First-principles data

LT-TiPtGe, at 12 GPa by r2SCAN meta-GGA => frequency of the lowest Γ-point optical mode (negative values denote imaginary frequencies) 221.7 cm-1, average κL at 300 K 40.39 W/(m K), isotropic average of the lattice thermal conductivity tensor at 300 K in the absence of isotopic disorder 41.72 W/(m K)